DFT results

1. gaseous NiO2, name: nickel dioxide: r²SCAN-D4//ωB97X-D3(BJ) (remark: the singlet is spin-contaminated, so the true gap may differ much; a ground state's spin is unsure) ΔE_elec(singlet − quintet) -0.29 eV
2. gaseous WCp⁺, quintet, cation of: (cyclopentadienyl)tungsten: B2GP-PLYP-D3(BJ)//ωB97X-D3(BJ) (remark: the singlet is spin-contaminated, so the true gap may differ much; a ground state's spin is unsure; the ion may have a lower form) ΔE_elec(singlet − quintet) 0.13 eV
3. gaseous RuF2Cl⁺, quintet, cation of: chlorodifluororuthenium: PBE0-D3(BJ)//ωB97X-D3(BJ) (remark: the singlet is spin-contaminated, so the true gap may differ much; a ground state's spin is unsure) ΔE_elec(singlet − quintet) 0.51 eV
4. gaseous WCl(NH2), name: amidochlorotungsten: PBE0-D3(BJ)//ωB97X-D3(BJ) (remark: the singlet is spin-contaminated, so the true gap may differ much; a ground state's spin is unsure) ΔE_elec(singlet − quintet) 0.75 eV
5. gaseous MoCl2(PMe3)2, name: dichlorobis(trimethylphosphine)molybdenum: r²SCAN-D4//ωB97X-D3(BJ) (remark: the singlet is spin-contaminated, so the true gap may differ much; a ground state's spin is unsure) ΔE_elec(singlet − quintet) 0.21 eV
6. gaseous IrF2⁺, quintet, cation of: iridium difluoride: B2GP-PLYP-D3(BJ)//ωB97X-D3(BJ) (remark: the singlet is spin-contaminated, so the true gap may differ much) ΔE_elec(singlet − quintet) 0.62 eV
7. gaseous RuMe⁺, quintet, cation of: methylruthenium: r²SCAN-D4//ωB97X-D3(BJ) (remark: the singlet is spin-contaminated, so the true gap may differ much; a ground state's spin is unsure) ΔE_elec(singlet − quintet) 0.79 eV
8. gaseous OsF4, name: osmium tetrafluoride: PBE0-D3(BJ)//ωB97X-D3(BJ) (remark: the singlet is spin-contaminated, so the true gap may differ much; a ground state's spin is unsure) ΔE_elec(singlet − quintet) 0.48 eV